Simulation summary

DFT-HSE06 predicts that Cu2Ag7 [P-31m] has a density of states within about 0.2 eV of the Fermi energy of 0.211 states/eV per atom.

PBEsol+DMFT gives Fe2PtCu8 [C2/m] a largest long-lived d-shell local moment in the paramagnetic state of 2.385 μB and a maximum short-time (τ = 0) d-shell moment of 2.632 μB.

HSE06+D3 gives SiCl3 [R-3] a volume per atom of 31.5 Å³ per atom.

DFT-r2SCAN gives TiPt3 [Pmmn] (constrained to the TiAu3 lattice) a calculated bandgap energy of 0.00 eV.

DFT-r2SCAN predicts that tetragonal scheelite bismuth vanadate (biaxial ε∥ = +1.6%, (001) plane) has a calculated direct gap Eg,dir of 2.516 eV.

DFT-HSE06 gives Li2ZnGeSe4 [I-42m] a conduction-band effective mass of 0.21 mₑ.

vdW-DF-C09 gives SnSb2Te4 [R-3m] (+1.5% strain along [1-100], no Poisson relaxation) a calculated direct gap Eg,dir of 0.265 eV.

MACE-MPA-0 (machine-learned potential) gives SrTiNiAs2 [C2] a volume per atom of 20.5 Å³ per atom.

DFT-HSE06 gives Heusler MnCo2Ge (biaxial ε∥ = +2%, (111) plane) a magnetic moment of 1.51 μB per atom. Measurements on unstrained MnCo2Ge (L21, Fm-3m) find a saturation moment per atom of 1.28 μB (spontaneous magnetisation at 4.2 or 5 K).

SevenNet-0 (machine-learned potential) gives NiGe4 [P3121] (+2% biaxial strain in the (0001) plane) a volume per atom of 17.5 Å³ per atom.

DFT-HSE06 predicts that Mg2LiAlSe4 [I-42m] has a volume per atom of 24.8 Å³ per atom.

MS2 predicts that AlAuB4 [P6/mmm] (at 9 GPa) has a volume per atom of 9.0 Å³ per atom.